Calculated properties

Task: estimate the HISS result for PtCr2WC (P4/mmm) (biaxially strained by +1% in the (001) plane).
Answer: net spin moment 0.07 μ_B/atom

Task: estimate the SCAN+rVV10 result for RhCo3C (Pm-3m) (on the lattice of RhCo3N).
Answer: net spin moment 1.28 μ_B/atom

Q: What does r²SCAN give for Ru3Rh4Co (Amm2)?
A: The net spin moment is 0.36 μ_B/atom.

Q: What does PBEsol+SOC give for HoAs2O4I (P4/mmm)?
A: The net spin moment is 0.48 μ_B/atom.

Task: estimate the LDA result for Ni5Li (R32).
Answer: net spin moment 0.43 μ_B/atom

Q: What does LDA give for Mg3Tm (Pm-3m)?
A: The net spin moment is 0.30 μ_B/atom.

Q: What does HISS give for V4Rh4As3P (Pm)?
A: The net spin moment is 0.77 μ_B/atom.

Q: What does HISS give for Fe3B (Pnma) (+2% biaxial strain in (010), no Poisson relaxation)?
A: The net spin moment is 1.96 μ_B/atom.

Task: estimate the vdW-DF-C09 result for FeKO6Br (P312) (external pressure of 5 GPa).
Answer: net spin moment 0.22 μ_B/atom

Task: estimate the PBEsol result for MnRh7 (Fm-3m).
Answer: net spin moment 0.00 μ_B/atom

Q: What does LDA give for TiMn2CoO6 (R3)?
A: The net spin moment is 0.40 μ_B/atom.

Task: estimate the HISS result for Ni4CuCo3 (Cm).
Answer: net spin moment 1.21 μ_B/atom

Task: estimate the r²SCAN result for a two-dimensional structure of FeCl3 (remark: not the ground state).
Answer: net spin moment 1.25 μ_B/atom

Q: What does PBEsol give for V2Sr3Se7 (I4/mmm) (external pressure of 4.5 GPa)?
A: The net spin moment is 0.18 μ_B/atom.

Q: What does LDA give for FeCoB2 (Amm2) (+1% biaxial strain in the (100) plane)?
A: The net spin moment is 0.23 μ_B/atom.

Q: What does HSE12s give for Mn2PbMgTe4 (R3m) (remark: not the ground state)?
A: The net spin moment is 1.25 μ_B/atom.

Q: What does r²SCAN give for TiOF (P4_12_12)?
A: The net spin moment is 0.33 μ_B/atom.

Task: estimate the r²SCAN+rVV10 result for ReMoTiS6 (P3m1).
Answer: net spin moment 0.06 μ_B/atom

Task: estimate the PBEsol result for Ga3ZnFe4 (R-3m).
Answer: net spin moment 0.51 μ_B/atom

Task: estimate the PBEsol+SOC result for beta-ZnCePO.
Answer: net spin moment 0.24 μ_B/atom

Task: estimate the r²SCAN result for TiIn2RbCl6 (R3).
Answer: net spin moment 0.10 μ_B/atom

Task: estimate the LDA result for FeMnSe2F2 (Pm).
Answer: net spin moment 1.14 μ_B/atom

Task: estimate the SOGGA result for FeSiO3 (Pmma).
Answer: net spin moment 0.80 μ_B/atom

Q: What does TASK give for Co3Fe2 (P3m1) (uniaxial [0001] strain of -1%)?
A: The net spin moment is 2.19 μ_B/atom.